With PBEsol+DMFT, we obtain for Fe11Co (space group P-6m2) a highest long-lived on-site d-electron moment in the paramagnetic (PM) phase of 0.458 μ_B and a largest unscreened (instantaneous) d-shell local moment of 1.886 μ_B.
With DFT-PBEsol, we obtain for a (100) slab of Bi$_{3}$Sb$_{2}$Te$_{2}$ (space group C2/m) (21.6 Å thick) an electronic DOS in a window of about ±0.2 eV centered on the Fermi energy of 0.332 states/eV per atom.
With MACE-MPA-0 (machine-learned potential), we obtain for Ag$_{2}$Al$_{2}$Cu (space group R$\bar{3}$m) a volume per atom of 15.8 Å3/atom.
Calculations on Br$_{18}$Mg$_{3}$Mn$_{2}$Sn (space group P$\bar{1}$) with DFT-PBEsol (remark: doubtful: it relaxed to a cell whose proportions differ from the given one's by over 8%) yield a magnetic moment per atom of 0.25 μ_B/atom.
With DFT-r2SCAN, we obtain for a (010) slab of Ag$_{7}$Ga$_{2}$Zn$_{2}$ (space group Imm2) (11.7 Å thick) a WF of 4.25 eV.
Calculations on a (010) slab of Mo$_{3}$Ti (space group Cmmm) (4.5 Å thick) with r²SCAN+SOC yield a WF of 4.57 eV.
Calculations on a (100) slab of Al$_{3}$Rh$_{7}$ (space group C2/m) (12.8 Å thick) with AM05 yield a calculated E$_{gap}$ of 0.00 eV.
Calculations on B$_{2}$CRh$_{2}$Th (space group I4/mmm) with MACE-MPA-0 (machine-learned potential) yield a lowest q = 0 optical phonon frequency ν$_{opt}$ (minus sign if imaginary) of 77.98 cm⁻¹.
With vdW-DF3-opt2, we obtain for orthorhombic indium monosulfide (space group Pnnm) (remark: doubtful: the k-points may have missed a band edge, or a crossing of bands) a calculated widest gap in the density of states around E$_{F}$ of 1.042 eV and a calculated electronic gap between occupied and empty levels of 1.042 eV. Experiment gives it a band gap of 2.07 eV (orthorhombic, 4.2 K).
Calculations on a neutral Pt vacancy (VPt) (next to 8 Pt and 4 Ti) in Pt$_{6}$TiY (space group P4/mmm) (32-atom cell, chemical potentials of the pure elements) with DFT-PBEsol yield a formation energy E$_{f}$ of 2.34 eV.
With GW (G0W0@r²SCAN), we obtain for AsCdPSi (space group I2$_{1}$2$_{1}$2$_{1}$) a calculated E$_{gap}$ of 1.80 eV.
Calculations on a (100) slab of Al$_{3}$Ga$_{8}$ (space group C2/m) (8.5 Å thick) with DFT-PBEsol (remark: doubtful: the cells may differ in a second way, such as a distortion that only some of them made, so their differences needn't come from the stated change) yield a WF of 4.34 eV.